Simulation summary

| formula | symmetry | case | method | result |
|---|---|---|---|---|
| NaBeSb | P63/mmc | (11-20) surface, 6.2 Å film | r2SCAN meta-GGA | IP 4.59 eV |
| TiRu3P2 | Pmc21 | (110) surface, 9.8 Å film | r²SCAN+D3(BJ)-ATM | DOS within ~0.2 eV of EF 0.534 states/eV per atom |